Computed values

[DFT-PBEsol] In2Ga3As5 in C2, #5: formation energy = -0.26 eV per atom
[PET-OMAD-S (machine-learned potential)] V12CdHgGe2 in Fm-3, #202: volume = 13.8 A^3/atom
[DFT-PBEsol] Cs2RbAgF6 in Fm-3m, #225, neutral cesium antisite on the rubidium site (Cs_Rb), 40-atom cell: avg. 1NN radial relaxation around the defect (+ outward, − inward) = 0.059 angstrom, maximum host-atom displacement = 0.088 angstrom
[DFT-r2SCAN] LiCa2Tl in Fm-3m, #225, thallium-site zinc (Zn_Tl), 1 in 8 (remark: doubtful: it includes the strain energy of another functional's geometry): substitution energy = 1.09 eV
[MACE-MPA-0 (machine-learned potential)] MnFe(110) surface in P4/mmm, #123, 3.4 Å film: specific surface energy = 2.42 J m⁻²
[DFT-HSE06] BiSbTe3 in R3m, In substituting for Bi, 1 in 7: calculated largest gap near EF = 0.791 eV, calculated occupied-unoccupied gap = 0.791 eV
[DFT-PBE] HfVS4 in C2/m, #12: net magnetic moment μ = 0.17 μB per atom
[PBE+D3(BJ)] Ga3SeS2, 2D sheet (remark: doubtful: it includes the strain energy of another functional's geometry): alloy formation energy referenced to the corresponding GaSe and GaS sheets = 2.630 meV atom⁻¹
[DFT-PBE] Hf4PtCd, (100)-oriented film, about 12 Å thick ({001} on the underlying tetragonal axes): density of states within about 0.2 eV of the Fermi energy = 1.239 states/eV per atom
[DFT-PBE] CuPt-ordered InGaP2, under +1.5% of biaxial strain in the (0001) plane ({111} on the underlying cubic axes): calculated largest gap near EF = 0.458 eV, calculated occupied-unoccupied gap = 0.458 eV [lab value: unstrained InGaP2 (CuPt-ordered, R3m): band gap 1.8 eV (298 K, approximate, spontaneously ordered sample)]
[DFT (LDA)] AgCu3O2(0001) surface in R-3m, #166, 9.4 Å film: ionization potential = 5.90 eV
[PET-MAD-S 1.6+D3(BJ) (machine-learned potential)] In4AlP3Sb2 in R3m, (11-20) surface, 8.6 Å film: specific surface energy = 0.69 J m⁻²